Simulation summary

crystal  symmetry  system  functional  remark  result
Cu  Fm-3m  interstitial H paired with Al substituting for Cu, periodic simulation cell of 108 sites  PBEsol on rescaled r2SCAN geometries  not checked against measurements  binding energy (most stable structure identified, positive for attraction and negative for repulsion) 0.000 eV
HfO4Zr  Pc  Si–O defect pair (Si_Hf–O_i), ordered alloy, lowest-energy configuration for each charge state  HSE06  not checked against measurements  (0/2−) charge transition level above the VBM 2.30 eV; pressure coefficient of the (0/-2) transition level relative to the valence band maximum 11 meV/GPa; pressure derivative of the (0/-2) level depth below the conduction-band minimum 0 meV/GPa
CFI2⁺ + I + 2e⁻ channel in electron ionization of gaseous CFI3  -  -  CCSD(T)//ωB97X-D3(BJ)  -  thermodynamic threshold energy at 0 K 9.43 eV
GaP  -  La-for-Ga substitution (LaGa), neutral defects at 1e20 cm⁻³  PBEsol (partly with r2SCAN force constants) + T-matrix and Boltzmann transport  the same calculation in r2SCAN missed its lab check; from a small supercell, whose images affect the defect strongly; rough, as an atom is too loosely held to be harmonic  mean phonon-defect scattering rate τ⁻¹ at a frequency of 0.5 THz 0.61 ns⁻¹; mean phonon-defect scattering rate τ⁻¹ at a frequency of 1 THz 210 ns⁻¹; mean phonon-defect scattering rate τ⁻¹ at a frequency of 1.5 THz 17 ns⁻¹; mean phonon-defect scattering rate τ⁻¹ at a frequency of 2 THz 60 ns⁻¹; mean phonon-defect scattering rate τ⁻¹ at a frequency of 3 THz 72 ns⁻¹
the gas-phase dissociation AsO2F⁻ → AsO2 + F⁻  -  -  ωB97M-V//ωB97X-D3(BJ)  not checked against measurements  dissociation energy (T = 0 K) 3.47 eV
pristine W(110)  -  N atom (bonded to 2 C and Si, and to W of the surface) of intact adsorbed SiMe3(NMe2), adsorption density 0.88 nm⁻²  r2SCAN ΔSCF on r2SCAN+rVV10 geometries  not checked against measurements  shift in nitrogen 1s binding energy, after adding the work function of the surface without adsorbate, from that of N bonded to 2 C and one Si in N,N-dimethyltrimethylsilylamine vapour 0.80 eV; initial-state N 1s binding-energy shift vs. N bound to 2 C and Si in gas-phase (dimethylamino)trimethylsilane, after adding the adsorbate-free substrate's work function 3.30 eV; screening part of the nitrogen 1s core-level shift measured from N with 2 C and one Si as bonded neighbours in SiMe3(NMe2) vapour (aligned to the vacuum level by adding the adsorbate-free work function) -2.50 eV
Ge  Fd-3m  under uniaxial tension along [111], all other stress components relaxed  RPBE  not checked against measurements  engineering tensile strain at peak stress 17.5 %
MoPRh  Pnma  after r2SCAN structural relaxation, unit cell with b < a < c  r2SCAN with spin–orbit coupling  -  Sharvin conductance per unit area through the (111) plane 0.307 ×10¹⁵ S/m²
F atom loss from gas-phase GaHF⁻ to give GaH⁻  -  -  ωB97M-V//ωB97X-D3(BJ)  not checked against measurements  dissociation energy (T = 0 K) 5.64 eV
lone Ni atom on free-standing trigonal-prismatic (1H) monolayer MoS2 with two O replacing the stacked S pair of one column  -  -  rev-vdW-DF2 on r2SCAN+rVV10 geometries  not checked against measurements; assumes that the spin changes freely  activation energy for penetration of the sheet from the site where it lands 3.59 eV
V_O defect in the interface region of a-HfO2 on a-InGaZnO4  -  0.5 Å into the amorphous InGaZnO4 from interface 2, total charge 0, reaction: the O vacancy + H2 → 2 H on its cations  RPBE  one path at one site in one model; the H2 is bound to the site; the start is hardly a minimum; the reactants have a lower arrangement; not checked against measurements  forward barrier height 0.07 eV; reaction energy -0.32 eV
oxygen vacancy near the Al2O3/Al0.25Ga0.75N(0001) interface  -  interface 2 between Al0.25Ga0.75N (N face, (000-1)) and amorphous Al2O3, 3.2 Å into the Al2O3, 3 Al nearest neighbours  HISS  one site in one model; includes a wider rearrangement of the stack; not converged with the cell's size; a lower structure may be missing; the same calculation in HSE06 missed its lab check  effective correlation energy U_eff at charge state +1 0.64 eV
atomic Al adsorbed on Al-terminated θ-CuAl2(001) precovered with 2.7 dmap per nm²  -  1.83 nm² cell, dmap: 1-dimethylamino-2-propoxide  rev-vdW-DF2  this method missed its lab check on clean surfaces; the surface itself rearranges; the search may have missed a lower arrangement of the layer  formation energy with respect to Al(s) 0.30 eV
reaction Mo(N(CH3)2)2(NH2)* + H* → Mo(N(CH3)2)(NH2)* + HN(CH3)2* on Mo/N-terminated β-Mo2N(001)  -  -  rev-vdW-DF2  this method missed its lab check; the saddle is only one stage's, and another may be higher; DFT didn't follow the whole path  activation barrier with respect to the separately adsorbed reactants 1.58 eV
hydrogen-passivated silicon (001) 2×1 surface at −3.0% strain parallel to the surface  -  reaction SiH4(g) + H* → SiH3* + H2(g) (exchange with a surface group; the molecule's Si atom gives one of its own H atoms to the leaving group, and takes the surface's) at a surface Si atom, surface supercell of 2.22 nm²  r2SCAN+rVV10  -  R(Si-Si) in the transition-state geometry, new bond 3.75 Å; d(Si–H) at the TS (bond formed) 2.87 Å; R(H-H) in the transition-state geometry, new bond 1.14 Å; TS bond length r(Si–H), shortest of 3 bonds broken in the reaction 1.49 Å; length of the longest of 3 scissile Si–H bonds in the TS geometry 1.65 Å; lower bound on the imaginary frequency of the transition state 1049 cm^-1
gas-phase reaction e + N2H → N2 + H⁺ + 2e  -  parent molecule: diazenyl radical  PBE0-D3(BJ)//ωB97X-D3(BJ)  not checked against measurements; the neutral has a lower form  thermodynamic threshold energy at 0 K 13.54 eV
H3O⁺-assisted hydrolysis of the Nb–N bond of NbO(OH)2-NHNbO(OH)2 (a model cluster for the oxidized niobium nitride surface) in water  -  reactants plus 3 explicit H2O, etchant conc. 1 M, hydrolysis route  LC-ωPBE-D3(BJ)/SMD//B3LYP-D4  this method missed its lab check; includes the metal's uptake of water; the metal may hold too few waters; forms with a further bridge, which can be much lower, were left out  Gibbs free energy of the reactant complex relative to the separated reactants at 25 °C -66.2 kJ mol⁻¹; ΔGPC relative to isolated reactants (T = 25 °C) -107.2 kJ mol⁻¹
CHF3 adsorbed on bare bixbyite In2O3(111)  -  coverage 0.56 per nm², intact  HSE06-D3//r2SCAN+rVV10  not checked against measurements  ΔE_ads (negative means binding) -0.50 eV
bare Mo(110) surface  -  reaction MoCl5 → MoCl4* + Cl* at a full inhibitor layer of pyridine (bound by pyridine → C5H4N* + ½ H2; 4.6 per nm²), less one molecule per cell,, 1.54 nm² surface unit cell, gas-phase pressure of 10 Pa  transition-state theory on optB88-vdW//r2SCAN+rVV10  not checked against measurements; an upper limit; the adsorbed precursor is ionized, so this holds only at about one per cell; with estimated vibrations  base-10 logarithm of the per-site net rate in s⁻¹ at 250 °C, assuming no competing reactions 4.1; base-10 logarithm of the per-site net rate in s⁻¹ at 400 °C, assuming no competing reactions 4.0; base-10 logarithm of the per-site net rate in s⁻¹ at 550 °C, assuming no competing reactions 1.4
Al3Sc  Pm-3m  Ir on Al's site  PBEsol on r2SCAN geometries  not checked against measurements  solution energy of Ir relative to bulk Ir and bulk Al -1.15 eV
O2 adsorbed on Ir(111)-(2×2)-O with 0.25 ML O in fcc hollows  -  coverage 0.98 × 10¹⁴ cm⁻², molecular state  r2SCAN+rVV10  -  surface distortion energy 0.17 eV; adsorbate contribution to the deformation energy 1.15 eV; interaction energy between the distorted adsorbate and distorted surface -2.56 eV; Ec^nl contribution to E_ads -0.24 eV; change in zero-point energy upon adsorption 0.05 eV; highest harmonic vibrational frequency of the adsorbate 732 cm^-1
GaInO4Zn  P2/m  Mg–vacancy defect pair (MgZn–VZn), Ga and Zn ordered in rows, charge -1, spin 1/2, about C1 symmetry, nucleus: O with 2 Ga at 1.87 to 2.15 Å and 2 Zn at 2.00 to 2.03 Å, 2.53 Å from the atom with the most spin  HSE06  this charge is never the stable one  p-projected spin magnetization within the atom's PAW sphere 0.066 electrons
gas-phase dissociative electron attachment e⁻ + CdMe2 → CdMe + CH3⁻  -  -  r2SCAN-D4//ωB97X-D3(BJ)  not checked against measurements  thermodynamic threshold energy at 0 K 2.56 eV
Rh(cod)Cp adsorbed on Rh(111) precovered with 10.2 H per nm²  -  1.57 nm² cell, cod: 1,5-cyclooctadiene  optB88-vdW//rev-vdW-DF2  the same calculation in rev-vdW-DF2 missed its lab check on clean surfaces  formation energy (against Rh(cod)Cp(g)) -1.33 eV; change in adsorbate binding energy from the clean surface (positive = weakened, negative = strengthened) 0.18 eV